Calculated properties

the gas-phase dissociation ScOCl → ScO + Cl by B2GP-PLYP-D3(BJ)//ωB97X-D3(BJ) (remark: not checked against measurements) => bond dissociation energy D_0 4.71 eV
the gas-phase dissociation BaMe2 → BaMe + CH3 by B2GP-PLYP-D3(BJ)//ωB97X-D3(BJ) (remark: not checked against measurements) => bond dissociation energy D_0 1.91 eV
gas-phase dissociation AsH2(NEtMe) → AsH2 + NEtMe by CCSD(T)//ωB97X-D3(BJ) (remark: not checked against measurements) => bond dissociation energy D_0 2.26 eV
gas-phase dissociation Fe(CO)4(CNMe) → Fe(CO)3(CNMe) + CO, CNMe: methyl isocyanide by B2GP-PLYP-D3(BJ)//ωB97X-D3(BJ) (remark: not checked against measurements; the double hybrid and the other functionals disagree; a ground state's spin is unsure; spin-contaminated) => bond dissociation energy D_0 3.79 eV
gas-phase NiCl₂(C₂H₄) fragmenting into NiCl(C₂H₄) and atomic chlorine by PBE0-D3(BJ)//ωB97X-D3(BJ) (remark: not checked against measurements) => bond dissociation energy D_0 2.64 eV
NbF₅(AsH₃) → NbF₅ + AsH₃ (gas phase) by r2SCAN-D4//ωB97X-D3(BJ) (remark: not checked against measurements) => bond dissociation energy D_0 0.34 eV
the gas-phase dissociation Co(CO) → Co + CO by CCSD(T)//ωB97X-D3(BJ) (remark: not checked against measurements) => bond dissociation energy D_0 1.33 eV
the gas-phase dissociation C3F6 → CF3CFCF + F, parent molecule: hexafluoropropene by CCSD(T)//ωB97X-D3(BJ) (remark: not checked against measurements) => bond dissociation energy D_0 5.40 eV